Simulation summary

Calculations on Co<sub>4</sub>CuNi<sub>8</sub> in C2/m, No. 12 with r²SCAN+rVV10 yield a D(E) averaged from about 0.4 eV below to about 0.4 eV above E<sub>F</sub> of 0.984 states/eV per atom, a spin polarisation near the Fermi level of -71.51 % and a maximum spin magnetic moment on a single atom of 2.084 μ_B. Calculations on a Br dopant on a Te site (Br<sub>Te</sub>) (site 3 of 3) in Bi<sub>4</sub>GeSTe<sub>6</sub> in P-3m1, No. 164 (1 out of 18) with DFT-LDA yield a calculated widest DOS gap near the Fermi level E<sub>F</sub> of 0.263 eV and a calculated gap between the highest occupied and lowest unoccupied levels of 0.000 eV.